{"formula": "BH2Cl adsorbed on Ru(0001)", "xc": "optB88-vdW//rev-vdW-DF2", "remark": "the same calculation in rev-vdW-DF2 missed its lab check on binding energies", "harmonic free energy of adsorption at 10 Pa and 200 °C [eV]": -1.18, "harmonic free energy of adsorption at 10 Pa and 300 °C [eV]": -0.91, "harmonic free energy of adsorption at 10 Pa and 400 °C [eV]": -0.65}
{"formula": "CH3Br adsorbed on the Mo(110) surface", "xc": "rev-vdW-DF2", "remark": "this method missed its lab check on binding energies", "harmonic free energy of adsorption at 10 Pa and 200 °C [eV]": 0.18, "harmonic free energy of adsorption at 10 Pa and 300 °C [eV]": 0.40, "harmonic free energy of adsorption at 10 Pa and 400 °C [eV]": 0.62}
{"formula": "CH3F adsorbed on Ir(111)", "xc": "r²SCAN+rVV10//rev-vdW-DF2", "remark": "the same calculation in rev-vdW-DF2 missed its lab check on binding energies", "harmonic free energy of adsorption at 10 Pa and 200 °C [eV]": 0.65, "harmonic free energy of adsorption at 10 Pa and 300 °C [eV]": 0.84, "harmonic free energy of adsorption at 10 Pa and 400 °C [eV]": 1.03}
{"formula": "SiBr3CH3* on tetragonal MoSi2(110) (Mo/Si termination)", "xc": "optB88-vdW//rev-vdW-DF2", "remark": "the same calculation in rev-vdW-DF2 missed its lab check on binding energies", "harmonic free energy of adsorption at 10 Pa and 200 °C [eV]": -1.00, "harmonic free energy of adsorption at 10 Pa and 300 °C [eV]": -0.73, "harmonic free energy of adsorption at 10 Pa and 400 °C [eV]": -0.47}
{"formula": "chd adsorbed on Si-terminated C54-TiSi2(111)", "case": "chd: 1,3-cyclohexadiene", "xc": "r²SCAN+rVV10//rev-vdW-DF2", "remark": "the same calculation in rev-vdW-DF2 missed its lab check on binding energies", "harmonic free energy of adsorption at 10 Pa and 200 °C [eV]": 0.50, "harmonic free energy of adsorption at 10 Pa and 300 °C [eV]": 0.79, "harmonic free energy of adsorption at 10 Pa and 400 °C [eV]": 1.07}
{"formula": "CH3NH2 adsorbed on the Ni/Si-terminated NiSi(111) surface", "xc": "rev-vdW-DF2", "remark": "this method missed its lab check on binding energies", "harmonic free energy of adsorption at 10 Pa and 200 °C [eV]": -0.19, "harmonic free energy of adsorption at 10 Pa and 300 °C [eV]": 0.05, "harmonic free energy of adsorption at 10 Pa and 400 °C [eV]": 0.30}